crystal	functional	remark	result
P6/mmm TaB2(10-11) on P63/mmc SrCuAs(10-10), fit 3	r²SCAN+rVV10	this method failed a lab check: work of separation	work of separation 1.33 J/m²
cubic magnesium aluminate (111) on top of hexagonal Al5C3N(0001)	r²SCAN+rVV10	-	work of separation 1.96 J/m²; shortest distance across 1.91 Å; interface dipole -1.93 eV
tetragonal germanium dioxide (100) on top of rhombohedral cadmium cyanamide (01-12)	r²SCAN+rVV10	-	work of separation 0.551 J/m²; shortest distance across 1.97 Å; interface dipole 1.57 eV
orthorhombic LiC(011)/cubic germanium(100), coincidence cell 2	r²SCAN+rVV10 with HSE06 band edges	-	valence offset (film less substrate) -3.48 eV; conduction offset (film less substrate) 0.495 eV
Fm-3m Rh2P(100) on F-43m CdS(100)	r²SCAN+rVV10	-	shortest distance across 2.28 Å; interface dipole 0.688 eV
rhombohedral GST124(0001)/rhombohedral barium hexafluorotitanate (11-20)	r²SCAN+rVV10 with HSE06 band edges	-	valence offset (film less substrate) 5.98 eV; conduction offset (film less substrate) -0.430 eV
Fm-3m NdSe(100) on Fm-3m YSe(100)	r²SCAN+rVV10	-	work of separation 1.28 J/m²; shortest distance across 2.86 Å; contact potential 0.209 eV
tetragonal copper zinc germanium selenide (101) on top of cubic copper(I) iodide (110)	r²SCAN+rVV10	-	work of separation 0.454 J/m²; shortest distance across 2.38 Å; interface dipole 0.110 eV
P4mm PbTiO3(100) on P21/m In6S7(100), fit 2	r²SCAN+rVV10 with HSE06 band edges	-	valence offset (film less substrate) -1.54 eV; conduction offset (film less substrate) 0.608 eV
Ga0.5In0.5P/In0.25Al0.75As0.5P0.5 heterojunction on GaAs(001)	HSE06 with spin–orbit coupling	-	electron barrier from the first layer into the second -0.0378 eV; hole barrier from the first layer into the second 0.136 eV; calculated first layer's gap 1.94 eV; calculated second layer's gap 2.04 eV
orthorhombic lead chloride (001)/rhombohedral alumina(01-12)	r²SCAN+rVV10 with HSE06 band edges	-	valence offset (film less substrate) 0.585 eV; conduction offset (film less substrate) -3.35 eV
orthorhombic indium phosphate (112)/orthorhombic Sr3P4(100)	r²SCAN+rVV10 with HSE06 band edges	-	valence offset (film less substrate) -3.42 eV; conduction offset (film less substrate) -0.390 eV
interface between bismuth(0001) and Sn-terminated calcium stannate (010)	r²SCAN+rVV10	-	spacing 2.30 Å
interface between gold(001) and tungsten trioxide (001)	r²SCAN+rVV10	this method failed a lab check: a work of adhesion's change between two substrates	work of separation 0.500 J/m²; work of adhesion (at most twice the metal's surface energy) 0.501 J/m²; contact angle 130 degrees
tetragonal manganese aluminum (201) on top of orthorhombic BaSiN2(010)	r²SCAN+rVV10	-	shortest distance across 2.08 Å; interface dipole 4.33 eV
PtGa2/AlGaAs2(001) Schottky contact	r²SCAN	-	interface energy 0.937 J/m²